According to r²SCAN+rVV10, Mo2TeSe3 (space group P3m1) has a computed volume deformation potential of the minimum direct band gap of -1.38 eV and a bulk modulus under hydrostatic loading of 37.9 GPa. At the r²SCAN level, BaCu2(PO4)2 (space group P-1) shows a computed volume deformation potential of the minimum direct band gap of -0.13 eV, a normalized volume derivative of the magnetic moment, (V/M)(dM/dV) of -0.17 and a bulk modulus under hydrostatic loading of 55.8 GPa. At the r²SCAN+rVV10 level, 4H-SnSe2 (space group P63mc) shows a computed volume deformation potential of the minimum direct band gap of 2.29 eV and a bulk modulus under hydrostatic loading of 24.9 GPa. According to r²SCAN, SnCrAgSe3 (space group Cmcm) has a computed volume deformation potential of the minimum direct band gap of -0.92 eV, a normalized volume derivative of the magnetic moment, (V/M)(dM/dV) of 0.20 and a bulk modulus under hydrostatic loading of 37.7 GPa. According to r²SCAN+rVV10, CdSeO3·H2O (space group Pnma) has a computed volume deformation potential of the minimum direct band gap of -0.87 eV and a bulk modulus under hydrostatic loading of 26.3 GPa. At the r²SCAN level, β-BiF3 shows a computed volume deformation potential of the minimum direct band gap of -5.72 eV and a bulk modulus under hydrostatic loading of 40.4 GPa. According to r²SCAN, GaBiSr3O6 (space group P2_1/c) has a computed volume deformation potential of the minimum direct band gap of 1.98 eV and a bulk modulus under hydrostatic loading of 81.7 GPa. According to r²SCAN+rVV10, In5AgTe8 (space group P-42m) has a computed volume deformation potential of the minimum direct band gap of -0.95 eV and a bulk modulus under hydrostatic loading of 29.3 GPa. At the r²SCAN+rVV10 level, SnGe3Se4 (space group Pm) shows a computed volume deformation potential of the minimum direct band gap of 1.77 eV and a bulk modulus under hydrostatic loading of 26.7 GPa. According to r²SCAN+U, NiCr3P4O16 (space group Pm) has a computed volume deformation potential of the minimum direct band gap of 1.66 eV, a normalized volume derivative of the magnetic moment, (V/M)(dM/dV) of 0.14 and a bulk modulus under hydrostatic loading of 84.1 GPa. At the r²SCAN level, La3Ca2Sb3O14 (space group R-3m) shows a computed volume deformation potential of the minimum direct band gap of -5.89 eV and a bulk modulus under hydrostatic loading of 153 GPa. At the r²SCAN level, Ru2SmBa3O9 (space group P6_3/mmc) (remark: 4f levels left out; 4f moments left out) shows a computed volume deformation potential of the minimum direct band gap of 2.46 eV, a normalized volume derivative of the magnetic moment, (V/M)(dM/dV) of 0.15 and a bulk modulus under hydrostatic loading of 127 GPa. At the r²SCAN+rVV10 level, K3BAs2 (space group C2/c) shows a computed volume deformation potential of the minimum direct band gap of 0.19 eV and a bulk modulus under hydrostatic loading of 19.7 GPa. According to r²SCAN, ZnGeAsP (space group Cc) has a computed volume deformation potential of the minimum direct band gap of -7.03 eV and a bulk modulus under hydrostatic loading of 76.8 GPa. At the r²SCAN+rVV10 level, Bi2Mg2Ba (space group P-3m1) shows a computed volume deformation potential of the minimum direct band gap of -3.87 eV and a bulk modulus under hydrostatic loading of 36.8 GPa. At the r²SCAN level, AgSbSiO5 (space group Pnna) shows a computed volume deformation potential of the minimum direct band gap of -4.41 eV and a bulk modulus under hydrostatic loading of 97.1 GPa. According to r²SCAN, BeCu2SiSe4 (space group I-42m) has a computed volume deformation potential of the minimum direct band gap of -3.81 eV and a bulk modulus under hydrostatic loading of 76.0 GPa. At the r²SCAN level, SnCa2S3 (space group P-3m1) shows a computed volume deformation potential of the minimum direct band gap of 0.59 eV and a bulk modulus under hydrostatic loading of 60.2 GPa. According to r²SCAN, BaB4Se7 (space group Pmn2_1) has a computed volume deformation potential of the minimum direct band gap of 2.79 eV and a bulk modulus under hydrostatic loading of 55.8 GPa. According to r²SCAN+rVV10, Bi2MnTe4 (space group C2/m) has a computed volume deformation potential of the minimum direct band gap of 1.53 eV, a normalized volume derivative of the magnetic moment, (V/M)(dM/dV) of 0.08 and a bulk modulus under hydrostatic loading of 30.5 GPa. According to r²SCAN+U, RhFe2Ba3O9 (space group P-3m1) has a computed volume deformation potential of the minimum direct band gap of -0.27 eV, a normalized volume derivative of the magnetic moment, (V/M)(dM/dV) of 0.06 and a bulk modulus under hydrostatic loading of 140 GPa. According to r²SCAN, BaZnC2O6 (space group R-3) has a computed volume deformation potential of the minimum direct band gap of 2.54 eV and a bulk modulus under hydrostatic loading of 70.2 GPa. According to r²SCAN+rVV10, BaAlSbS4 (space group P21/m) has a computed volume deformation potential of the minimum direct band gap of 0.76 eV and a bulk modulus under hydrostatic loading of 17.9 GPa. At the r²SCAN level, Pb2(PO4)I (space group P21/c) shows a computed volume deformation potential of the minimum direct band gap of -2.61 eV and a bulk modulus under hydrostatic loading of 26.0 GPa.